DFT results

With rev-vdW-DF2, we obtain for solid HfSn(OtBu)6 (molecular solid, space group P3, 3 formula units in the primitive cell) a shortest intermolecular d(Sn···C) of 4.31 Å.